DFT results

crystal, space group, system, theory, remark, result
ordered Ga0.8Al0.2As(100) surface, "I-4, no. 82", film thickness 9.1 Å, PBEsol, -, ionisation energy 4.44 eV
ordered Sn0.125Si0.875, "Cm, no. 8", -, PBEsol, -, a-axis lattice constant 13.06 Å; lattice parameter b 3.937 Å; unit cell dimension c 6.829 Å; cell angle beta (conventional cell) 99.93 degrees
orthorhombic TiNiSi, Pnma, "(100) surface, 6.2 Å film", PBE, -, electron work function 4.60 eV
stannite-type Cu2CdSnS4, -, "neutral Cd-site vacancy (VCd), 32-atom supercell", r2SCAN, "doubtful: the moment doesn't fit the electron count, so bands are partly filled on this k-mesh", net spin magnetisation per cell 0.888 μ_B; max. atomic spin moment ms 0.056 μ_B